hexagonal KBaSb in P63/mmc, hexagonal
functional: AM05
Debye temperature from elastic constants: 176.7 K

tetragonal MnZnGa2 in P4/mmm, tetragonal, Cu dopant on a Zn site, 1 in 8
functional: PET-OMat-S (machine-learned potential)
substitution energy E_sub: -0.31 eV

hexagonal Zr2Se in P63/mmc, hexagonal
functional: r2SCAN+D3(BJ)-ATM
density of states N(E) averaged over approximately EF ± 0.4 eV: 0.550 states/eV per atom

Hf2TiNi2 in Immm, (001) surface, 4.2 Å film
functional: HSE06
calculated VBM–CBM gap: 0.00 eV

monoclinic Hf2Zr2SeS3Te4 in Cm, monoclinic
functional: SevenNet-0 (machine-learned potential)
remark: doubtful: it includes the strain energy of another functional's geometry
E_mix (ref. HfZrSe2Te2 and HfZrS2Te2, both P-3m1): -0.468 meV atom⁻¹

hexagonal Sc4P3Te in P63/mmc, hexagonal, Se dopant on a P site (site 1 of 2), 1 in 18
functional: LDA
remark: doubtful: it includes the strain energy of another functional's geometry
substitution energy E_sub: -0.71 eV

orthorhombic CaIrIn4 in Pmma, orthorhombic, (0 0 1) facet, 7.4 Å film
functional: PBEsol
specific surface energy: 0.96 J m-2

hexagonal KLuO2 in P63/mmc, hexagonal
functional: PBEsol
lowest Γ-point phonon frequency excluding acoustic modes (imaginary reported as negative): 41.61 cm⁻¹
average high-frequency dielectric constant: 3.752
long-wavelength index of refraction (isotropic average): 1.937
optical anisotropy Δn (ne − no): -0.158

CsPtF6 in R-3m, (11-20) surface, 4.0 Å film
functional: HSE06
density of states N(E) averaged over approximately EF ± 0.2 eV: 0.623 states/eV per atom

monoclinic Ru3Pt2Ag in Cm, monoclinic
functional: HSE06
density of states N(E) averaged over approximately EF ± 0.2 eV: 0.746 states/eV per atom

hexagonal HoFe3BC in P63/mmc, hexagonal
functional: mBEEF
density of states N(E) averaged over approximately EF ± 0.4 eV: 0.995 states/eV per atom
spin polarization P close to the Fermi level: -68.38 %
maximum atom-resolved spin moment: 3.439 μ_B

beta-Ti3Au in Pm-3n, cubic, Ta dopant on a Ti site, 1 in 24
functional: HSE06
density of states N(E) averaged over approximately EF ± 0.4 eV: 0.612 states/eV per atom